| compound | space group | method | result |
|---|---|---|---|
| NiScInTe3 | Cmcm | r2SCAN+rVV10 | shortest Ni–Te bond length 2.52 Å; shortest Sc–Te bond length 2.90 Å; shortest In–Te bond length 3.19 Å |
| Hf3Ni2CuZn3 | P-62m | DFT (r2SCAN) | shortest Cu–Zn bond length 2.45 Å; shortest Ni–Zn bond length 2.58 Å; shortest Hf–Ni bond length 2.66 Å |
| RbTl2TcBr8 | P2/m | r2SCAN+rVV10 | shortest Tc–Br bond length 2.49 Å; shortest Tl–Br bond length 3.00 Å; shortest Rb–Br bond length 3.48 Å |
| Cs2RbNpF8 | I-4m2 | r2SCAN+U | shortest Np–F bond length 2.19 Å; shortest Rb–F bond length 2.92 Å; shortest Cs–F bond length 2.95 Å |